Simulation summary

When CH2C(O)CCO* → CHC(O)CCO* + H* on Ir(211) is calculated with optB88-vdW//rev-vdW-DF2 (remark: not checked against measurements), the energy change of the surface reaction, each species adsorbed on its own is -0.02 eV.
We ran RPBE//r2SCAN+rVV10 on the reaction H* + H* → H2(g) (recombinative desorption) at the two atoms of one dimer (Si-H and Ge-H) on fully strained Si0.5Ge0.5(001)-(2×1) on the Si lattice, H-covered, in-plane strain −2.0% (2.36 nm² supercell) (remark: not checked against measurements; one random arrangement of the alloy; other bonds change too; the surface rearranged as it relaxed) and found that its energy change of reaction, final state = separated products is 1.25 eV, its reaction energy to the adsorbed products, before desorption is 1.27 eV and its desorption energy of the gaseous product is -0.02 eV.
We ran ωB97M-V//r2SCAN+rVV10 on the reaction [C4H10O3P]* + Ru(tmm)(CO)3 → [C4H10O3P]Ru(tmm)(CO)2* + CO (Ru(tmm)(CO)3 = tricarbonyl(trimethylenemethane)ruthenium) at a full inhibitor layer of butylphosphonic acid (bound by BuPO3H2 + OH* → PC4H10O3* + H2O; 3.4 per nm²), less one molecule per cell, on amorphous SiO2 film surface with an areal OH density of 4.1/nm² (surface cell area 1.45 nm²) (remark: not checked against measurements; one patch of a glass that a learned potential made; the slab has a lower form) and found that its ΔE_rxn (separated reactants → adsorbed products) is 0.24 eV and its reaction energy including product desorption, relative to the separated reactants is 0.49 eV.
When the elementary step CHCC* + * → CH* + C2* on Ru(0001) is calculated with RPBE//rev-vdW-DF2 (remark: not checked against measurements), the energy change of the surface reaction, each species adsorbed on its own is -0.18 eV.
When the etch step (*Si)2(*SiF)GeF + F2(g) → (*Si)2GeF2 + *SiF2 (F2 breaking the Ge-Si dimer bond; Ge in place of the reacting Si atom) on F-terminated Si(100)-(2×1), one F per dimer atom (1.18 nm² supercell) is calculated with ωB97M-V//r2SCAN+rVV10 (remark: not checked against measurements), the reaction energy from the separated reactants to the product is -7.74 eV.
When the reaction O-[C3H9Si]* + Hf(MeCp)2Me(OMe) → O-Hf(MeCp)2(OMe)* + [C3H9Si]Me (Hf(MeCp)2Me(OMe) = methoxo(methyl)bis(methylcyclopentadienyl)hafnium) at a full inhibitor layer of (dimethylamino)trimethylsilane (bound by SiMe3(NMe2) + H* → SiC3H9* + C2H7N; 2.5 per nm²) on amorphous HfO2 film surface with an areal OH density of 6.7/nm² (surface cell area 1.19 nm²) is calculated with optB88-vdW//r2SCAN+rVV10 (remark: not checked against measurements; one patch of a glass that a learned potential made), the ΔE_rxn (separated reactants → adsorbed products) is -0.74 eV and the reaction energy including product desorption, relative to the separated reactants is -0.56 eV.
When the reaction Si-O + HCl → Si-Cl + H-O of one molecule with one Si-O bond in OSG (SiCOH) with two methyl groups per three Si atoms (modeled as Si27C18O45H54) (attack at the Si of one SiO3C1 unit, 1.62 Å bond taken as typical, leaving O shared by 2 Si with a bridging angle of 150°) is calculated with rev-vdW-DF2 on r2SCAN+rVV10 geometries (remark: the same calculation in r2SCAN+rVV10 missed its lab check on reaction energies; the glass is a bond-switching model), the reaction energy ΔE referenced to the isolated molecule and the bare glass, negative if favorable is 0.54 eV.
When the Ti(CH3)Cl3* → TiCl3* + CH3* step on the Al-terminated (110) facet of γ-TiAl is calculated with optB88-vdW//rev-vdW-DF2 (remark: this method puts whole depositions too far uphill), the energy change of the surface reaction, each species adsorbed on its own is 0.41 eV.
We ran PBE0-D3(BJ) on r2SCAN+rVV10 geometries on the reaction Si-N + HCl → Si-Cl + H-N of one molecule with one Si-N bond in Si3N4 (amorphous) (one representative site, d(Si–N) = 1.65 Å, ∠Si–N–Si = 129°, attacked Si bound to 4 N, leaving N to 2 Si) (remark: the same calculation in r2SCAN+rVV10 missed its lab check on reaction energies; a learned potential made the glass; other bonds change too; the molecule splits at another bond first; the attacked bond doesn't fully break) and found that its reaction energy ΔE referenced to the isolated molecule and the bare glass, negative if favorable is 1.22 eV.
When the Langmuir–Hinshelwood reaction of TaNI2* with H* yielding TaNI* and HI* on N-terminated epsilon-TaN(10-11) is calculated with r2SCAN+rVV10//rev-vdW-DF2 (remark: this method puts whole depositions too far uphill), the energy change of the surface reaction, each species adsorbed on its own is 2.60 eV.
When the reaction cod* → cyclo[CH2CH2CHCHCH2CHCHCH]* + H* on Rh(211) (cod: 1,5-cyclooctadiene) is calculated with r2SCAN+rVV10//rev-vdW-DF2 (remark: not checked against measurements; the slab's lower magnetic state isn't used), the energy change of the surface reaction, each species adsorbed on its own is -0.50 eV.
When the reaction B-N + HF → B-F + H-N of one molecule with one B-N bond in amorphous sp²-bonded BN (at one 1.46 Å bond picked as typical, with the attacked B bonded to 3 N, and the leaving N to 3 B at angles of 121° and 129° to the bond) is calculated with rev-vdW-DF2 on r2SCAN+rVV10 geometries (remark: the same calculation in r2SCAN+rVV10 missed its lab check on reaction energies; the glass is a bond-switching model), the reaction energy ΔE referenced to the isolated molecule and the bare glass, negative if favorable is -0.41 eV.
When the reaction CH3NH2* → CH3NH* + H* on Si-terminated ZrSi2(021) (axes c < a < b) is calculated with optB88-vdW//rev-vdW-DF2 (remark: not checked against measurements), the energy change of the surface reaction, each species adsorbed on its own is -1.09 eV.
When CH2C(CH)CH2* → CH2C(C)CH2* + H* on Mo(111) is calculated with optB88-vdW//rev-vdW-DF2 (remark: not checked against measurements), the energy change of the surface reaction, each species adsorbed on its own is -0.43 eV.
When the elementary step Co(CO)3(NO)* → Co(CO)3* + NO* over the Si termination of CoSi2(111) in the presence of preadsorbed oxygen (2.7 atoms/nm²) (supercell area of 1.12 nm²) is calculated with RPBE//rev-vdW-DF2 (remark: this method puts whole depositions too far uphill; the surface itself rearranges), the energy change of the surface reaction, each species adsorbed on its own is -1.25 eV.
We ran optB88-vdW//r2SCAN+rVV10 on the reaction C3H9Si* + H2O → C3H10OSi + H* at a full inhibitor layer of (dimethylamino)trimethylsilane (bound by SiMe3(NMe2) + H* → SiC3H9* + C2H7N; 3.9 per nm²) on amorphous Ta2O5 film surface with an areal OH density of 4.7/nm² (surface cell area 1.27 nm²) (remark: r2SCAN+rVV10 missed its lab check on layers' densities and losses; one patch of a glass that a learned potential made; the slab has a lower form) and found that its ΔE_rxn (separated reactants → adsorbed products) is -0.28 eV, its reaction energy including product desorption, relative to the separated reactants is 0.79 eV and its desorption energy of the gaseous by-product is 1.07 eV.
We ran RPBE//r2SCAN+rVV10 on the reaction SiMe3Cl → SiC3H9* + Cl* (SiMe3Cl = chlorotrimethylsilane) on bare TiN(100) (1.16 nm² cell) (remark: not checked against measurements) and found that its energy change from isolated reactants to adsorbed products, surface annealed is 0.35 eV.
We ran RPBE//rev-vdW-DF2 on the reaction Cu(acac)* → Cu* + acac* on Cu(111) (acac: acetylacetonate) (remark: this method puts whole depositions too far uphill) and found that its energy change of the surface reaction, each species adsorbed on its own is 0.97 eV.
We ran rev-vdW-DF2 on SiH3Br_ads → SiH2Br_ads + H_ads on silicon-terminated TaSi2(10-12) (remark: not checked against measurements) and found that its energy change of the surface reaction, each species adsorbed on its own is -1.09 eV.
We ran r2SCAN+rVV10//rev-vdW-DF2 on the reaction NO* → N* + O* on Ni/Si-terminated NiSi(010) (axes b < a < c) (remark: not checked against measurements) and found that its energy change of the surface reaction, each species adsorbed on its own is -3.25 eV.
We ran r2SCAN+rVV10 on the reaction Hf(MeCp)2Me(OMe) → C14H19HfO* + H* (by C-H scission; Hf(MeCp)2Me(OMe) = methoxo(methyl)bis(methylcyclopentadienyl)hafnium) on bare (110) face of tungsten (surface cell area 1.13 nm²) (remark: not checked against measurements) and found that its ΔE_rxn (separated reactants → adsorbed products) is -3.99 eV.
We ran optB88-vdW//r2SCAN+rVV10 on the reaction O-H* + MoOCl4 → O-MoOCl3* + HCl at a full inhibitor layer of bis(dimethylamino)dimethylsilane (bound by SiMe2(NMe2)2 + H* → SiC4H12N* + C2H7N; 1.8 per nm²) on amorphous Al2O3 film surface with an areal OH density of 7.2/nm² (surface cell area 1.11 nm²) (remark: not checked against measurements; one patch of a glass that a learned potential made; the slab has a lower form) and found that its reaction energy including product desorption, relative to the separated reactants is -0.43 eV.
When PF2_ads → PF_ads + F_ads on aluminum-terminated RuAl(100) is calculated with r2SCAN+rVV10//rev-vdW-DF2 (remark: not checked against measurements), the energy change of the surface reaction, each species adsorbed on its own is -1.49 eV.
We ran r2SCAN+rVV10//rev-vdW-DF2 on MoF4* → MoF3* + F* on the Mo/Si-terminated (110) surface of tetragonal MoSi2 (remark: this method puts whole depositions too far uphill) and found that its energy change of the surface reaction, each species adsorbed on its own is -0.02 eV.